DFT results

When CuAu-ordered Ga$_{0.5}$Al$_{0.5}$N is calculated with DFT-LDA, the calculated band gap is 2.97 eV. When Ta2NbRh9 (space group P-3m1) is calculated with DFT (r2SCAN), the calculated band gap is 0.00 eV. When WC-type TaC (strained +2.25% in shear between [11-20] and [1-100]) is calculated with hybrid DFT (HSE06), the calculated band gap is 0.00 eV. When LiNbCoAl (space group No. 216) is calculated with DFT (PBEsol), the calculated band gap is 0.48 eV. We ran DFT-LDA on D019 WCo$_{3}$ (space group No. 194) (biaxially strained by -3% in the (0001) plane) and found that its calculated band gap is 0.00 eV. We ran M06-SX on BaCa$_{2}$PAs (space group No. 99) and found that its calculated band gap is 2.31 eV. We ran rSCAN on Cs$_{3}$F$_{2}$Br (space group No. 164) ((10-10) biaxial strain, ε$_{∥}$ = -4.5%, ε$_{⊥}$ = 0) and found that its calculated band gap is 4.96 eV. When sphalerite (ZnS) (uniaxial [110] strain of +2%) is calculated with hybrid DFT (HSE06), the calculated band gap is 3.30 eV. In the lab, unstrained ZnS (zincblende, F-43m) shows a band gap of 3.8 eV (direct).